Computed values

hydroxylated α-cristobalite SiO2(101) with 4.9 single silanols per nm², reaction O-H* + Hf(MeCp)2Me(OMe) → O-Hf(MeCp)2Me* + MeOH (first ligand exchange), 1.63 nm² supercell by HSE06-D3(BJ)//r²SCAN+rVV10 (remark: r2SCAN+rVV10 missed its lab check on barriers) => transition-state energy relative to the adsorbed state 0.45 eV, ΔETS with reactants at infinite separation as reference -0.77 eV, reverse barrier from the adsorbed products 0.82 eV, overall energy barrier including desorption (largest rise from any state to a later one) 0.70 eV
Si(110) with a single hydrogen atom chemisorbed on each first-layer silicon atom, etch step (*Si)(*SiH)2SiH + HF(g) → (*SiH)2SiHF + *SiH (HF breaking the Si-Si back bond), cell area 1.25 nm² by rev-vdW-DF2//r²SCAN+rVV10 (remark: r2SCAN+rVV10 missed its lab check on barriers) => intrinsic activation barrier (referenced to the adsorbed reactants) 1.75 eV, saddle-point energy relative to the separated-reactant asymptote 1.62 eV, back-reaction barrier 2.20 eV
Si(001)-(2×1):H with one Ge atom immediately below the reaction site, which is itself not part of the H coverage, reaction SiH2Cl2(g) → SiH2Cl* + Cl* (dissociative adsorption) at the two atoms of one dimer (bare Si and bare Si), 2.36 nm² supercell by rev-vdW-DF2//r²SCAN+rVV10 (remark: r2SCAN+rVV10 missed its lab check on barriers) => transition-state energy relative to the adsorbed state 0.09 eV, ΔETS with reactants at infinite separation as reference -0.30 eV, reverse barrier height Eb,rev 1.93 eV, overall kinetic barrier (largest cumulative energy climb between any state and a later one) 0.09 eV
beta-Si3N4 (0001) surface bearing 6.0 NH2 and 6.0 NH per nm², etch step (*N)2SiF2 + Cl2(g) → (*N)SiClF2 + *NCl (Cl2 breaking the Si-N back bond; once the site has reacted with 1 HF; the site also has a dative bond to *NH2), 1.50 nm² supercell by r²SCAN+rVV10 (remark: this method missed its lab check on barriers; a higher saddle may lie on the way; a lower path may exist) => ΔE‡ relative to the adsorbed state 1.46 eV, saddle-point energy relative to the separated reactants 0.86 eV, reverse activation energy from an intermediate 1.05 eV, overall barrier height, max(Ej − Ei) for state j after state i 1.46 eV
4H-SiC(000-1) covered with H, reaction SiHCl(g) + H* → SiH2Cl* (insertion in a surface bond) at a surface C atom, 0.98 nm² supercell by RPBE//r²SCAN+rVV10 (remark: not checked against measurements) => transition-state energy relative to the adsorbed state 1.19 eV, ΔETS with reactants at infinite separation as reference 1.27 eV, reverse barrier height Eb,rev 2.93 eV, overall kinetic barrier (largest cumulative energy climb between any state and a later one) 1.27 eV
bare Mo(110), reaction Mo(C6H6)2 → C12H11Mo* + H* (by C-H scission), 1.12 nm² cell by optB88-vdW//r²SCAN+rVV10 (remark: r2SCAN+rVV10 missed its lab check on barriers; crowded by its periodic images; the adsorbed molecule has a nearly broken bond) => ΔE‡ (from the adsorbed state) 1.09 eV